DFT results

r2SCAN with spin–orbit coupling run on tetragonal Ag2HgGeTe4 (space group I-4), n-type conduction (remark: The undoped crystal's own electrons and holes change the coefficient by 10 μV/K or more up to 10¹⁸ per cm³ at 300 K, up to 10¹⁹ at 600 K and up to 10²⁰ at 900 K, and the second set's often at heavier doping and lower temperature too. Those values hang on the gap, and on giving electrons and holes the same relaxation time. r2SCAN usually makes a gap too narrow. HSE06 gives these bands a gap of 0.33 eV) finished: Seebeck coefficient α for a doping density of 1e+18/cm³ at 600 K = -82 μV/K, Seebeck coefficient α for a doping density of 1e+19/cm³ at 600 K = -138 μV/K, Seebeck coefficient α for a doping density of 1e+20/cm³ at 600 K = -119 μV/K
r2SCAN with spin–orbit coupling run on trigonal SrZrWO6 (space group P-31c), holes finished: Seebeck coefficient α for a doping density of 1e+18/cm³ at 600 K = 784 μV/K, Seebeck coefficient α for a doping density of 1e+19/cm³ at 600 K = 585 μV/K, Seebeck coefficient α for a doping density of 1e+20/cm³ at 600 K = 387 μV/K, Seebeck coefficient α for a doping density of 1e+21/cm³ at 600 K = 192 μV/K
r2SCAN with spin–orbit coupling run on ε-silver vanadium oxide, n-type conduction (remark: The undoped crystal's own electrons and holes change the coefficient by 10 μV/K or more up to 10¹⁸ per cm³ at 600 K and up to 10¹⁹ at 900 K, and the second set's often at heavier doping and lower temperature too. Those values hang on the gap, and on giving electrons and holes the same relaxation time. r2SCAN usually makes a gap too narrow. HSE06 gives these bands a gap of 1.87 eV) finished: Seebeck coefficient α for a doping density of 1e+18/cm³ at 600 K = -621 μV/K, Seebeck coefficient α for a doping density of 1e+19/cm³ at 600 K = -499 μV/K, Seebeck coefficient α for a doping density of 1e+20/cm³ at 600 K = -302 μV/K, Seebeck coefficient α for a doping density of 1e+21/cm³ at 600 K = -102 μV/K
r2SCAN with spin–orbit coupling run on orthorhombic BeGeN2 (space group Pna2_1), n-type conduction finished: Seebeck coefficient α for a doping density of 1e+18/cm³ at 600 K = -454 μV/K, Seebeck coefficient α for a doping density of 1e+19/cm³ at 600 K = -260 μV/K, Seebeck coefficient α for a doping density of 1e+20/cm³ at 600 K = -99 μV/K
r2SCAN with spin–orbit coupling run on monoclinic Sr2BiSbO6 (space group C2/m), holes finished: Seebeck coefficient α for a doping density of 1e+18/cm³ at 600 K = 692 μV/K, Seebeck coefficient α for a doping density of 1e+19/cm³ at 600 K = 494 μV/K, Seebeck coefficient α for a doping density of 1e+20/cm³ at 600 K = 297 μV/K, Seebeck coefficient α for a doping density of 1e+21/cm³ at 600 K = 111 μV/K
r2SCAN with spin–orbit coupling run on cubic Sc2GeSe4 (space group Fd-3m), holes (remark: The undoped crystal's own electrons and holes change the coefficient by 10 μV/K or more up to 10¹⁸ per cm³ at 600 K and up to 10¹⁹ at 900 K, and the second set's often at heavier doping and lower temperature too. Those values hang on the gap, and on giving electrons and holes the same relaxation time. r2SCAN usually makes a gap too narrow. HSE06 gives these bands a gap of 1.19 eV) finished: Seebeck coefficient α for a doping density of 1e+18/cm³ at 600 K = 683 μV/K, Seebeck coefficient α for a doping density of 1e+19/cm³ at 600 K = 501 μV/K, Seebeck coefficient α for a doping density of 1e+20/cm³ at 600 K = 305 μV/K, Seebeck coefficient α for a doping density of 1e+21/cm³ at 600 K = 119 μV/K
r2SCAN with spin–orbit coupling run on triclinic Rb2U3O8(TeO3)2 (space group P-1), holes finished: Seebeck coefficient α for a doping density of 1e+18/cm³ at 600 K = 710 μV/K, Seebeck coefficient α for a doping density of 1e+19/cm³ at 600 K = 512 μV/K, Seebeck coefficient α for a doping density of 1e+20/cm³ at 600 K = 314 μV/K, Seebeck coefficient α for a doping density of 1e+21/cm³ at 600 K = 114 μV/K
r2SCAN with spin–orbit coupling run on monoclinic Ag2Al2GeO6 (space group C2/m), n-type conduction finished: Seebeck coefficient α for a doping density of 1e+18/cm³ at 600 K = -512 μV/K, Seebeck coefficient α for a doping density of 1e+19/cm³ at 600 K = -316 μV/K, Seebeck coefficient α for a doping density of 1e+20/cm³ at 600 K = -139 μV/K
r2SCAN with spin–orbit coupling run on Ga2GeTe (space group I-42d), electrons (remark: The undoped crystal's own electrons and holes change the coefficient by 10 μV/K or more up to 10¹⁸ per cm³ at 900 K, and the second set's often at heavier doping and lower temperature too. Those values hang on the gap, and on giving electrons and holes the same relaxation time. r2SCAN usually makes a gap too narrow. HSE06 gives these bands a gap of 1.00 eV) finished: Seebeck coefficient α for a doping density of 1e+18/cm³ at 600 K = -404 μV/K, Seebeck coefficient α for a doping density of 1e+19/cm³ at 600 K = -271 μV/K, Seebeck coefficient α for a doping density of 1e+20/cm³ at 600 K = -154 μV/K
HSE06 with spin–orbit coupling run on monoclinic Pb2Te3 (space group C2/c), holes finished: Seebeck coefficient α for a doping density of 1e+18/cm³ at 600 K = 170 μV/K, Seebeck coefficient α for a doping density of 1e+19/cm³ at 600 K = 393 μV/K, Seebeck coefficient α for a doping density of 1e+20/cm³ at 600 K = 221 μV/K, Seebeck coefficient α for a doping density of 1e+21/cm³ at 600 K = 72 μV/K
r2SCAN with spin–orbit coupling run on TeSe2 (space group R-3m), electrons (remark: The undoped crystal's own electrons and holes change the coefficient by 10 μV/K or more up to 10¹⁸ per cm³ at 300 K, up to 10¹⁹ at 600 K and up to 10¹⁹ at 900 K, and the second set's often at heavier doping and lower temperature too. Those values hang on the gap, and on giving electrons and holes the same relaxation time. r2SCAN usually makes a gap too narrow. HSE06 gives these bands a gap of 0.25 eV) finished: Seebeck coefficient α for a doping density of 1e+18/cm³ at 600 K = -29 μV/K, Seebeck coefficient α for a doping density of 1e+19/cm³ at 600 K = -97 μV/K, Seebeck coefficient α for a doping density of 1e+20/cm³ at 600 K = -101 μV/K
r2SCAN with spin–orbit coupling run on tetragonal ordered Hg0.5Cd0.5Te (space group I-42d), holes (remark: The undoped crystal's own electrons and holes change the coefficient by 10 μV/K or more up to 10¹⁸ per cm³ at 300 K, up to 10¹⁹ at 600 K and up to 10¹⁹ at 900 K, and the second set's often at heavier doping and lower temperature too. Those values, of which some even have their sign reversed, hang on the gap, and on giving electrons and holes the same relaxation time. r2SCAN usually makes a gap too narrow. HSE06 gives these bands a gap of 0.48 eV) finished: Seebeck coefficient α for a doping density of 1e+18/cm³ at 600 K = -61 μV/K, Seebeck coefficient α for a doping density of 1e+19/cm³ at 600 K = 257 μV/K, Seebeck coefficient α for a doping density of 1e+20/cm³ at 600 K = 164 μV/K, Seebeck coefficient α for a doping density of 1e+21/cm³ at 600 K = 58 μV/K
r2SCAN with spin–orbit coupling run on CeTi2O6 (space group C2/c), holes finished: Seebeck coefficient α for a doping density of 1e+18/cm³ at 600 K = 813 μV/K, Seebeck coefficient α for a doping density of 1e+19/cm³ at 600 K = 615 μV/K, Seebeck coefficient α for a doping density of 1e+20/cm³ at 600 K = 417 μV/K, Seebeck coefficient α for a doping density of 1e+21/cm³ at 600 K = 224 μV/K
HSE06 with spin–orbit coupling run on monoclinic Li2In2SiS6 (space group Cc), holes finished: Seebeck coefficient α for a doping density of 1e+18/cm³ at 600 K = 693 μV/K, Seebeck coefficient α for a doping density of 1e+19/cm³ at 600 K = 495 μV/K, Seebeck coefficient α for a doping density of 1e+20/cm³ at 600 K = 302 μV/K, Seebeck coefficient α for a doping density of 1e+21/cm³ at 600 K = 132 μV/K
r2SCAN with spin–orbit coupling run on Y2CF2 (space group P-3m1), electrons finished: Seebeck coefficient α for a doping density of 1e+18/cm³ at 600 K = -633 μV/K, Seebeck coefficient α for a doping density of 1e+19/cm³ at 600 K = -435 μV/K, Seebeck coefficient α for a doping density of 1e+20/cm³ at 600 K = -242 μV/K, Seebeck coefficient α for a doping density of 1e+21/cm³ at 600 K = -88 μV/K
HSE06 with spin–orbit coupling run on rhombohedral Ag3NSeO3 (space group R3c), n-type conduction finished: Seebeck coefficient α for a doping density of 1e+18/cm³ at 600 K = -477 μV/K, Seebeck coefficient α for a doping density of 1e+19/cm³ at 600 K = -282 μV/K, Seebeck coefficient α for a doping density of 1e+20/cm³ at 600 K = -112 μV/K
r2SCAN with spin–orbit coupling run on Sr2CaO3 (space group P-3m1), electrons finished: Seebeck coefficient α for a doping density of 1e+18/cm³ at 600 K = -611 μV/K, Seebeck coefficient α for a doping density of 1e+19/cm³ at 600 K = -413 μV/K, Seebeck coefficient α for a doping density of 1e+20/cm³ at 600 K = -221 μV/K, Seebeck coefficient α for a doping density of 1e+21/cm³ at 600 K = -73 μV/K
HSE06 with spin–orbit coupling run on monoclinic Ba3Ge2N2 (space group P2_1/m), n-type conduction finished: Seebeck coefficient α for a doping density of 1e+18/cm³ at 600 K = -10 μV/K, Seebeck coefficient α for a doping density of 1e+19/cm³ at 600 K = -10 μV/K, Seebeck coefficient α for a doping density of 1e+20/cm³ at 600 K = -9 μV/K, Seebeck coefficient α for a doping density of 1e+21/cm³ at 600 K = -7 μV/K
HSE06 with spin–orbit coupling run on tetragonal ordered Ga0.5Al0.5P (space group P-4m2), n-type conduction finished: Seebeck coefficient α for a doping density of 1e+18/cm³ at 600 K = -599 μV/K, Seebeck coefficient α for a doping density of 1e+19/cm³ at 600 K = -402 μV/K, Seebeck coefficient α for a doping density of 1e+20/cm³ at 600 K = -213 μV/K, Seebeck coefficient α for a doping density of 1e+21/cm³ at 600 K = -79 μV/K
HSE06 with spin–orbit coupling run on tetragonal WOCl4 (tungsten oxytetrachloride) (space group I4), holes (remark: The holes are so heavy that they may hop rather than move in bands, which the calculation assumes) finished: Seebeck coefficient α for a doping density of 1e+18/cm³ at 600 K = 844 μV/K, Seebeck coefficient α for a doping density of 1e+19/cm³ at 600 K = 646 μV/K, Seebeck coefficient α for a doping density of 1e+20/cm³ at 600 K = 447 μV/K, Seebeck coefficient α for a doping density of 1e+21/cm³ at 600 K = 248 μV/K
HSE06 with spin–orbit coupling run on rhombohedral YAg3Se3 (space group R-3), holes finished: Seebeck coefficient α for a doping density of 1e+18/cm³ at 600 K = 636 μV/K, Seebeck coefficient α for a doping density of 1e+19/cm³ at 600 K = 440 μV/K, Seebeck coefficient α for a doping density of 1e+20/cm³ at 600 K = 254 μV/K, Seebeck coefficient α for a doping density of 1e+21/cm³ at 600 K = 89 μV/K
r2SCAN with spin–orbit coupling run on TlNdSe2 (space group R-3m), electrons finished: Seebeck coefficient α for a doping density of 1e+18/cm³ at 600 K = -702 μV/K, Seebeck coefficient α for a doping density of 1e+19/cm³ at 600 K = -504 μV/K, Seebeck coefficient α for a doping density of 1e+20/cm³ at 600 K = -308 μV/K, Seebeck coefficient α for a doping density of 1e+21/cm³ at 600 K = -123 μV/K
HSE06 with spin–orbit coupling run on SrTa2O6 (space group P-31m), electrons finished: Seebeck coefficient α for a doping density of 1e+18/cm³ at 600 K = -790 μV/K, Seebeck coefficient α for a doping density of 1e+19/cm³ at 600 K = -592 μV/K, Seebeck coefficient α for a doping density of 1e+20/cm³ at 600 K = -395 μV/K, Seebeck coefficient α for a doping density of 1e+21/cm³ at 600 K = -209 μV/K
HSE06 with spin–orbit coupling run on orthorhombic SrSnOTe (space group Pnma), holes finished: Seebeck coefficient α for a doping density of 1e+18/cm³ at 600 K = 554 μV/K, Seebeck coefficient α for a doping density of 1e+19/cm³ at 600 K = 356 μV/K, Seebeck coefficient α for a doping density of 1e+20/cm³ at 600 K = 170 μV/K, Seebeck coefficient α for a doping density of 1e+21/cm³ at 600 K = 44 μV/K